First-principles data

Crystal; System; Theory; Remark; Result
Mo((CH3)3CN)2N adsorbed on Mo/N-terminated β-Mo2N(001); -; RPBE//rev-vdW-DF2; "the same calculation in rev-vdW-DF2 missed its lab check; the program warned about an electronic state"; E_f (vs. Mo(s), CH₄(g), NH₃(g), H₂(g)) 7.57 eV
CNC(CH3)NC/Ni(111); -; rev-vdW-DF2; this method missed its lab check; formation energy taking CH₄(g), NH₃(g) and H₂(g) as reference states 4.92 eV
adsorbed H atom on H-precovered Mo(110), precoverage 4.6 × 10¹⁴ cm⁻²; 1.75 nm² of surface per periodic cell; optB88-vdW//rev-vdW-DF2; the same calculation in rev-vdW-DF2 missed its lab check on clean surfaces; formation energy referenced to gas-phase H₂ -0.70 eV
Hf(NH3)F adsorbed on Hf/N-terminated HfN(100); -; r²SCAN+rVV10//rev-vdW-DF2; "the same calculation in rev-vdW-DF2 missed its lab check; the program warned about an electronic state"; E_f (vs. Hf(s), HF(g), NH₃(g), H₂(g)) -2.16 eV
interstitial H near the monoclinic HfO₂(001)/amorphous SiO₂ interface; 3.2 Å into the amorphous SiO2 from interface 2, bonded to 1 O at charge +1, bonded to 1 Si at charge -1, Fermi level at the VBM of monoclinic HfO2, against H2 molecules; HISS; "one site in one model; not checked against measurements"; formation energy of the 0 charge state 2.28 eV
AlH(CH₃)₂F on Al/Rh-terminated RhAl(110); -; RPBE//rev-vdW-DF2; "the same calculation in rev-vdW-DF2 missed its lab check; a pose with a barely broken bond is lower; some starts fell apart, so it may be short-lived"; E_f (vs. Al(s), CH₄(g), HF(g), H₂(g)) -0.89 eV
Ti(N(CH3)2)Cp adsorbed on Al-terminated γ-TiAl(110); -; optB88-vdW//rev-vdW-DF2; the same calculation in rev-vdW-DF2 missed its lab check; E_f (vs. Ti(s), CH₄(g), NH₃(g), H₂(g)) 4.43 eV
OH(ads) on CO-precovered Rh(111) with a CO areal density of 9.9 × 10^14 cm⁻²; 1.01 nm² of surface per periodic cell; optB88-vdW//rev-vdW-DF2; the same calculation in rev-vdW-DF2 missed its lab check on clean surfaces; "ΔE_form (ref. H₂O(g) and H₂(g)) 0.22 eV; weakening of adsorption relative to the clean surface (positive if weaker) 0.26 eV"
near-interface H interstitial in Si₄O₅N₂/Si(001); 2.5 Å into the Si from interface 2, bonded to 2 Si at charge +1, bonded to 1 Si at charge -1, Fermi level at the VBM of Si, against H2 molecules; HSE06 hybrid DFT; "one site in one model; not checked against measurements"; formation energy of the 0 charge state 1.33 eV
AlH2 adsorbed on Pt(111); -; rev-vdW-DF2; "this method missed its lab check; a bond is so stretched that an adsorbate may be little more than its pieces"; E_form (ref. Al(s), H₂(g)) -2.03 eV
surface-bound Ru(CH₃C(CH₂)CH₃)Cl(CO)₃ on RuAl(100) with aluminum termination; -; optB88-vdW//rev-vdW-DF2; the same calculation in rev-vdW-DF2 missed its lab check; E_f [Ru(s)/CH₄(g)/H₂O(g)/HCl(g)/H₂(g) references] 5.29 eV
N on O's site in amorphous In-Zn oxide (In:Zn = 1:5); at an O site originally bonded to Zn at 1.96 Å, Zn at 1.99 Å, Zn at 2.01 Å, Zn at 2.09 Å, Fermi level at the conduction band minimum, against ½N2 and ½O2; HISS; "a learned potential made the glass; not checked against measurements, and a related check on crystals missed; a single hole may be bound too weakly; one site in one model"; energy required to form the defect in charge state 0 4.77 eV
ZnCl_ads on tungsten (110); -; RPBE//rev-vdW-DF2; the same calculation in rev-vdW-DF2 missed its lab check; ΔEf (vs. Zn(s), HCl(g), H₂(g)) -1.47 eV
Cu(dmap) adsorbed on Al-terminated θ-CuAl2(001); dmap: 1-dimethylamino-2-propoxide; r²SCAN+rVV10//rev-vdW-DF2; the same calculation in rev-vdW-DF2 missed its lab check; E_f [Cu(s)/CH₄(g)/H₂O(g)/NH₃(g)/H₂(g) references] 2.96 eV
ring-C5 adsorbed on Ir(111); ring-C5: a ring of bare carbon atoms; optB88-vdW//rev-vdW-DF2; the same calculation in rev-vdW-DF2 missed its lab check; ΔE_form (ref. CH₄(g) and H₂(g)) 10.50 eV
Al(CH3)Cp adsorbed on Al/Ni-terminated NiAl(110); -; optB88-vdW//rev-vdW-DF2; the same calculation in rev-vdW-DF2 missed its lab check; ΔEf (vs. Al(s), CH₄(g), H₂(g)) 5.07 eV
Ti(HN(CH3)2)N adsorbed on N/Ti-terminated TiN(100); -; RPBE//rev-vdW-DF2; the same calculation in rev-vdW-DF2 missed its lab check; E_f (vs. Ti(s), CH₄(g), NH₃(g), H₂(g)) 2.81 eV
O vacancy near the amorphous HfO₂/amorphous InGaZnO₄ interface; layer: amorphous InGaZnO₄, distance from interface 1: 0.7 Å, bonded atoms: 1 Hf + 1 In + 1 Zn, Fermi level: VBM of a-InGaZnO₄, reference: O₂ molecules; HISS; "one site in one model; a nearby site is lower; a lower state of another sort isn't counted; not checked against measurements"; formation energy of the +1 charge state 1.62 eV
Cl_i in a-InGaZnO₄; site where it sits as a chloride ion in charge state -1, Cl bonded to Zn at 2.35 Å and In at 2.49 Å, EF at the CBM, relative to ½Cl₂; HISS; "a learned potential made the glass; not checked against measurements; one site in one model"; energy required to form the defect in charge state -1 -1.57 eV
O-site N dopant in amorphous InGaZnO (In/Ga/Zn = 4/2/3); Fermi energy at the conduction band edge, ½N₂ and ½O₂ reference states, O site formerly bound to Ga (1.80 Å), Zn (1.89 Å), In (2.14 Å); HSE06 hybrid DFT; "a learned potential made the glass; not checked against measurements, and a related check on crystals missed; one site in one model"; "energy required to form the defect in charge state +1 5.62 eV; energy required to form the defect in charge state -1 3.82 eV"
surface-bound CH₃O on silicon-terminated CoSi₂(111); -; r²SCAN+rVV10//rev-vdW-DF2; the same calculation in rev-vdW-DF2 missed its lab check; formation energy taking CH₄(g), H₂O(g) and H₂(g) as reference states 0.31 eV
H adsorbed on the Al/Sc-terminated (111) surface of Al₃Sc with 14.6 preadsorbed N atoms per nm²; 1.16 nm² of surface per periodic cell; optB88-vdW//rev-vdW-DF2; "the same calculation in rev-vdW-DF2 missed its lab check on clean surfaces; the surface itself rearranges; the layer rearranges into a lower form than its reference; may include a further rebuilding of the surface"; "formation energy referenced to gas-phase H₂ -0.90 eV; weakening of adsorption relative to the clean surface (positive if weaker) -0.47 eV"
Al(Me-amd)Cl adsorbed on Al/Ir-terminated IrAl(110); Me-amd: N,N'-dimethylacetamidinate; rev-vdW-DF2; this method missed its lab check; E_f [Al(s)/CH₄(g)/NH₃(g)/HCl(g)/H₂(g) references] -0.06 eV
CHOH on Ru(0001) in the presence of preadsorbed EtCp (1.9 ligands/nm²); 1.59 nm² of surface per periodic cell; RPBE//rev-vdW-DF2; "the same calculation in rev-vdW-DF2 missed its lab check on clean surfaces; an adsorbed state may be short-lived"; formation energy taking CH₄(g), H₂O(g) and H₂(g) as reference states 2.28 eV
interface-adjacent O vacancy for o-Hf₀.₅Zr₀.₅O₂(100) on a-SiO₂; 0.3 Å into the orthorhombic Hf0.5Zr0.5O2 from interface 2, at a site bonded to 1 Hf + 1 Si + 1 Zr, Fermi level at the VBM of orthorhombic Hf0.5Zr0.5O2, against O2 molecules; HISS; "one site in one model; not checked against measurements"; "formation energy of the 0 charge state 6.06 eV; formation energy of the -1 charge state 11.86 eV; formation energy of the -2 charge state 18.10 eV"
interstitial H near the interface of Si3N4 on Si(001); 4.3 Å into the amorphous Si3N4 from interface 2, bonded to 1 N at charge +1, bonded to 1 Si at charge -1, Fermi level at the VBM of Si, against H2 molecules; r2SCAN meta-GGA; "one site in one model; not checked against measurements"; "formation energy of the +1 charge state -0.15 eV; formation energy of the 0 charge state 2.17 eV; formation energy of the -1 charge state 1.25 eV"
atomic H adsorbed on Si-terminated tetragonal MoSi2(112) precovered with 2.4 N(CH3)2 per nm²; 1.24 nm² of surface per periodic cell; r²SCAN+rVV10//rev-vdW-DF2; the same calculation in rev-vdW-DF2 missed its lab check on clean surfaces; "formation energy referenced to gas-phase H₂ -0.45 eV; weakening of adsorption relative to the clean surface (positive if weaker) 0.18 eV"
Ta(HI)(NH)I* on the N-terminated ε-TaN(10-11) surface; -; optB88-vdW//rev-vdW-DF2; the same calculation in rev-vdW-DF2 missed its lab check; E_f (vs. Ta(s), HI(g), NH₃(g), H₂(g)) -4.39 eV
c-[CH(SiI₂)CHCHCHCH] adsorbed on MnP-structured RhSi(011) with Si termination (axis order b < a < c); -; r²SCAN+rVV10//rev-vdW-DF2; the same calculation in rev-vdW-DF2 missed its lab check; formation energy w.r.t. HI(g) + SiH₄(g) + CH₄(g) + H₂(g) 1.60 eV
dmap adsorbed on Cu(111); dmap: 1-dimethylamino-2-propoxide; RPBE//rev-vdW-DF2; the same calculation in rev-vdW-DF2 missed its lab check; formation energy w.r.t. CH₄(g) + H₂O(g) + NH₃(g) + H₂(g) 6.39 eV
CH3CH2CH2C adsorbed on Si-terminated C49-TiSi2(021) (axes a < c < b); -; rev-vdW-DF2; this method missed its lab check; ΔE_form (ref. CH₄(g) and H₂(g)) 2.50 eV
a-In-Ga-Zn-O (In:Ga:Zn = 3:2:1) containing an O_i defect; peroxide dumbbell when relaxed at charge 0, O–In bonds of 2.12/2.18 Å at one end and 2.19/2.25 Å at the other, εF at CBM, vs. ½O₂; DD-PBE0; "a learned potential made the glass; not checked against measurements, and a related check on crystals missed; a single hole may be bound too weakly; one site in one model; includes a lasting rearrangement of the glass"; energy required to form the defect in charge state -1 0.03 eV